Simulation summary

the reaction Ir(acac)3* → Ir(CH3C(O)CC(CH3)O)(acac)2* + H* on Ir(211) precovered with 5.5 O per nm², 1.82 nm² cell, acac: acetylacetonate by RPBE//rev-vdW-DF2 (remark: the layer rearranges into a higher form than its reference, and a lower one may exist; the search may have missed a lower arrangement of the layer; any barrier to entering the layer is left out) → energy of the transition state relative to the gas-phase reactant 2.60 eV
reaction Ru(cymene)(tmm)* → Ru(cyclo[C(C(CH3)2)CHCHC(CH3)CHCH])(tmm)* + H* on Ru(0001) precovered with 1.9 tmm per nm², 1.59 nm² cell, cymene: p-cymene, tmm: trimethylenemethane by rev-vdW-DF2 (remark: this method missed its lab check on clean surfaces' barriers; the barrier may be too high, as the path starts above the reactants' lowest state; any barrier to entering the layer is left out) → energy of the transition state relative to the gas-phase reactant 0.00 eV
transfer of one hydrogen atom from HCOOH* to the surface, leaving COOH*, on Mo(110) initially covered with 2.3 EtCp groups/nm², surface cell area 1.75 nm² by r²SCAN+rVV10//rev-vdW-DF2 (remark: the same calculation in rev-vdW-DF2 missed its lab check on clean surfaces' barriers; the barrier may be far too high, as the path may not begin at the reactant's lowest pose; any barrier to entering the layer is left out) → energy of the transition state relative to the gas-phase reactant -1.37 eV
reaction Rh(acac)(cod)* → Rh(acac)* + cod* on Rh(111) precovered with 5.7 CO per nm², 1.57 nm² cell, acac: acetylacetonate, cod: 1,5-cyclooctadiene by RPBE//rev-vdW-DF2 (remark: only an estimate, as no saddle converged) → energy of the transition state relative to the gas-phase reactant 3.85 eV